Calculated properties

Crystal, Space group, Functional, Average volume per atom [A^3/atom]
Rh4Al3Sn2, I4/mmm, r²SCAN, 16
Mg4N2S, Pnma, r2SCAN+rVV10, 13
Co24Ni5, I-43m, r²SCAN, 11
SnGe2O5, Pbam, r²SCAN, 12
Fe2Cr3O12, R-3, r2SCAN+U+rVV10, 15
CsHf12In3Bi3, Amm2, r2SCAN+rVV10, 25
In2AlN3, Cmc21, r2SCAN+rVV10, 14
NiCr2O7 (nickel dichromate), Pa-3, r2SCAN+U, 15